{"compound": "O interstitial in amorphous InGaZnO4 (cooling rate 3 K/ps)", "system": "charge state q = -1, O with one Ga neighbor at 1.91 Å and Zn neighbors at 2.00 and 2.04 Å", "method": "r2SCAN", "remark": "a learned potential made the glass", "q_Bader of that O [e]": -0.95}